First-principles data

Compound  Space group  System  Theory  Remark  Result
Fe6PtGe  P4/mmm  -  r2SCAN  -  electronic DOS in a window of about ±0.4 eV centered on the Fermi energy 0.710 states/eV per atom; spin polarisation near the Fermi level -54.81 %; maximum local spin moment 2.959 μ_B
Hf₂Ti₂C₃N  R3m  neutral C vacancy (site 3 of 3), supercell size: 32 atoms  PBE  -  electronic DOS in a window of about ±0.4 eV centered on the Fermi energy 0.242 states/eV per atom
WVS₂Se₂  P3m1  neutral Se vacancy (next to 3 W), supercell size: 24 atoms  PBE  -  electronic DOS in a window of about ±0.4 eV centered on the Fermi energy 0.300 states/eV per atom; spin polarisation near the Fermi level -26.08 %; net spin magnetic moment per cell 3.297 μ_B; maximum local spin moment 1.001 μ_B
HfCoNiSi₂  I4̄m2  neutral Ni vacancy, supercell size: 25 atoms  r2SCAN  -  electronic DOS in a window of about ±0.4 eV centered on the Fermi energy 0.496 states/eV per atom; spin polarisation near the Fermi level 6.71 %; maximum local spin moment 0.744 μ_B
ThRu₂  I4₁/amd  at a (001) biaxial strain of +1%  PBEsol  -  electronic DOS in a window of about ±0.4 eV centered on the Fermi energy 1.108 states/eV per atom
B1 HfC  -  Hf-site W, 25% W doping  revPBE  -  electronic DOS in a window of about ±0.4 eV centered on the Fermi energy 0.282 states/eV per atom
A15 Nb3Ge  Pm-3n  Al substituting for Ge, 1 in 8  PBE  doubtful: the average over energy may be far from the value at the Fermi level itself, and can even change the other way  electronic DOS in a window of about ±0.4 eV centered on the Fermi energy 1.087 states/eV per atom
TiTaSi₄  P1̄  Si-site Ge (next to 4 Si, 3 Ta and 1 Ti), on 1 of 24 sublattice sites  r2SCAN  -  electronic DOS in a window of about ±0.4 eV centered on the Fermi energy 0.388 states/eV per atom
SnGe2  P-3m1  Sb substituting for Sn, 1 in 8  PBE  doubtful  electronic DOS in a window of about ±0.4 eV centered on the Fermi energy 0.195 states/eV per atom
rock-salt TiN  Fm-3m  H substituting for N, 1 in 16  PBEsol  -  electronic DOS in a window of about ±0.4 eV centered on the Fermi energy 0.408 states/eV per atom
HfZr₂N₃  Cm  -  r²SCAN+D3(BJ)-ATM  -  electronic DOS in a window of about ±0.4 eV centered on the Fermi energy 0.245 states/eV per atom
Ba₂Pd₄BiAs₃  I4mm  -  PBEsol  -  electronic DOS in a window of about ±0.4 eV centered on the Fermi energy 0.548 states/eV per atom
HfTi₃N₄  P4/mmm  N-site C (next to 6 Ti), 6.25% C doping  PBE  -  electronic DOS in a window of about ±0.4 eV centered on the Fermi energy 0.404 states/eV per atom
GaAlNAs  P3m1  neutral As vacancy, supercell size: 36 atoms  PBE  -  electronic DOS in a window of about ±0.4 eV centered on the Fermi energy 0.130 states/eV per atom
TiMoN₂  P6̄m2  neutral Ti vacancy, supercell size: 36 atoms  r2SCAN  -  electronic DOS in a window of about ±0.4 eV centered on the Fermi energy 0.252 states/eV per atom
Si₄Ge₃Sn  P3m1  neutral Si vacancy (next to 4 Si), supercell size: 32 atoms  PBEsol  -  electronic DOS in a window of about ±0.4 eV centered on the Fermi energy 0.198 states/eV per atom
HfTaTe4  P2/m  Bi substituting for Te (next to 2 Hf and 1 Ta), 1 in 16  r²SCAN+rVV10  doubtful: the cells may differ in a second way, such as a distortion that only some of them made, so their differences needn't come from the stated change  electronic DOS in a window of about ±0.4 eV centered on the Fermi energy 0.413 states/eV per atom
Re₂WMoO₁₂  P4mm  -  PBEsol  -  electronic DOS in a window of about ±0.4 eV centered on the Fermi energy 0.156 states/eV per atom
ReSb₄  P1̄  -  PBEsol  -  electronic DOS in a window of about ±0.4 eV centered on the Fermi energy 0.395 states/eV per atom
Ga3Te4  Fd-3m  Zn substituting for Ga (4-fold site), 16.7% Zn  revPBE  -  electronic DOS in a window of about ±0.4 eV centered on the Fermi energy 0.250 states/eV per atom
YSc₅N₆  P3̄m1  neutral N vacancy (site 2 of 3), supercell size: 36 atoms  PBEsol  -  electronic DOS in a window of about ±0.4 eV centered on the Fermi energy 0.140 states/eV per atom
MoSi₅C₆  Cm  -  AM05  -  electronic DOS in a window of about ±0.4 eV centered on the Fermi energy 0.270 states/eV per atom
YNi₂Ge₂  I4/mmm  neutral Y vacancy, supercell size: 25 atoms  LDA  -  electronic DOS in a window of about ±0.4 eV centered on the Fermi energy 0.697 states/eV per atom
Pd₃In  Pm3̄m  -  PBEsol  doubtful  electronic DOS in a window of about ±0.4 eV centered on the Fermi energy 0.654 states/eV per atom
TaWMo₂Se₈  Pmm2  neutral W-on-Mo antisite (site 1 of 2), supercell size: 24 atoms  PBE+D3(BJ)  doubtful  electronic DOS in a window of about ±0.4 eV centered on the Fermi energy 0.266 states/eV per atom
WMoSi4  I41/amd  -  r2SCAN  -  electronic DOS in a window of about ±0.4 eV centered on the Fermi energy 0.094 states/eV per atom
IrRuSe4  P21/c  -  PBEsol  doubtful  electronic DOS in a window of about ±0.4 eV centered on the Fermi energy 0.476 states/eV per atom
C14 HfAl₂  P6₃/mmc  Hf-site Ta, on 1 of 12 sublattice sites  PBEsol  -  electronic DOS in a window of about ±0.4 eV centered on the Fermi energy 0.359 states/eV per atom
SrAg₅  P6/mmm  -  r²SCAN+rVV10  -  electronic DOS in a window of about ±0.4 eV centered on the Fermi energy 0.380 states/eV per atom
NbMo2  P-3m1  -  PBEsol  -  electronic DOS in a window of about ±0.4 eV centered on the Fermi energy 0.564 states/eV per atom
TaNbC₂  R3̄m  neutral C vacancy, supercell size: 28 atoms  LDA  -  electronic DOS in a window of about ±0.4 eV centered on the Fermi energy 0.354 states/eV per atom
LiAl  R3̄m  neutral Al vacancy, +2% biaxial strain in the (111) plane, 32-atom supercell  PBEsol  -  electronic DOS in a window of about ±0.4 eV centered on the Fermi energy 0.204 states/eV per atom